Simulation summary

Formula	Space group	Case	Method	¹⁷O HFC principal value Aii (lowest in magnitude) [MHz]	¹⁷O principal hyperfine coupling constant (middle by magnitude) [MHz]	Principal component of A(¹⁷O) with the largest absolute value [MHz]	Core spin-polarisation contribution to A_iso(¹⁷O) [MHz]
α-quartz SiO2	P3221	interstitial C, charge -1, spin 1/2, about C1 symmetry, nucleus: O with 2 Si at 1.62 to 1.63 Å, 2.76 Å from the atom with the most spin	HSE06	-2.19	-2.29	-8.81	1.50